With optB88-vdW, we obtain for HfTi2PdNi3P4 in Pm ((001) biaxial strain, ε = -1%) a calculated band gap of 0.00 eV.
Calculations on C4H10N2O4 in Pccn ((010) in-plane biaxial strain of +2%, no out-of-plane cell relaxation) with rVV10 yield a calculated band gap of 4.92 eV.
Calculations on Lu2NbVO8 in C2 (at 4.5 gigapascals) with CAM-B3LYP yield a calculated band gap of 7.29 eV.
With HSE06, we obtain for Ga3BN2P2 in P3m1 a calculated band gap of 0.00 eV.
With r2SCAN, we obtain for In7GaP5Sb3 in R3m ((0001) biaxial strain, ε = -0.75%) a calculated band gap of 0.00 eV.
Calculations on TiNAt in Pmmn (keeping the HfNAt lattice) with vdW-DF2 yield a calculated band gap of 0.00 eV.
With LDA, we obtain for Bi3InS6 in R3m (at 1.5 gigapascals) a calculated band gap of 0.43 eV.
With rSCAN, we obtain for MoCuAl2 in P4/mmm ((100) biaxial strain, ε = -2.4%) a calculated band gap of 0.00 eV.
With r2SCAN+D4, we obtain for C6H4BrNO in P21 a calculated band gap of 0.94 eV.
With LDA, we obtain for RbTe in Pbam (uniaxial [100] strain of +1.6%) a calculated band gap of 0.76 eV.
With r2SCAN, we obtain for PbGeSi3 in C2/m (on the lattice of SnGeSi3) (remark: doubtful: the gap is so narrow that the bands may be crossed or inverted) a calculated band gap of 0.08 eV.
Calculations on CCl2F3I in Cmce with GW (G0W0 from PBEsol) yield a calculated band gap of 4.70 eV.